First-principles data

| formula | symmetry | functional | r2SCAN Eg w/ SOC [eV] |
|---|---|---|---|
| CH6N6O | P2_1/c | r²SCAN + SOC | 4.27 |
| C4H20I8N2O4Sb2 | P21/c | r²SCAN + SOC | 1.94 |
| NaCaAlCl6 | P312 | r²SCAN + SOC | 5.21 |
| Rb2K2ZnBi2 | R-3m | r²SCAN + SOC | 0.53 |
| Tl6CdF8 | R-3 | r²SCAN + SOC | 3.44 |
| Ca4Ta6O19 | I23 | r²SCAN + SOC | 3.31 |
| CsKPtBi2 | Pmma | r²SCAN + SOC | 0.31 |
| Cd3AsBrCl2 | Pm | r²SCAN + SOC | 1.27 |
| RbIn(SeO3)2 | Pnma | r²SCAN + SOC | 3.89 |
| Tl5AuCl4 | I4/m | r²SCAN + SOC | 0.71 |
| RbAc(HF2)2F2 | C2/c | r²SCAN + SOC | 7.56 |
| C4H8CaO10P2 | P2/c | r²SCAN + SOC | 5.64 |
| Cs2Rb3AgCl6 | C2/m | r²SCAN + SOC | 3.73 |
| SrCaZnSbAs | Cmc2_1 | r²SCAN + SOC | 0.37 |
| FrLiLa2O4 | Cmcm | r²SCAN + SOC | 3.57 |
| iodine trioxide | P-1 | r²SCAN + SOC | 2.50 |